Simulation summary

Within the single-layer tool (HSE06, on r²SCAN+D4's structure), Zr2Se3S3 (Pm) is found to have a band gap E$_g$ of an isolated single layer at the HSE06 level of 1.36 eV. Mg$_2$In$_2$Se$_5$ (P$\bar{3}$m1, trigonal) was studied in the single-layer tool (HSE06, on r²SCAN+rVV10's structure), where its band gap E$_g$ of an isolated single layer at the HSE06 level equals 1.78 eV.